Simulation summary

[AM05] SnCuPd₄ (space group C2/m), (010) surface plane, 12.9 Å thick layer (remark: doubtful): near-Fermi-level density of states (DOS, window half-width ≈ 0.2 eV) = 0.419 states/eV per atom
[HSE06] AuV₂S₄ (space group Imm2), (100) surface plane, 4.7 Å thick layer: near-Fermi-level density of states (DOS, window half-width ≈ 0.2 eV) = 0.252 states/eV per atom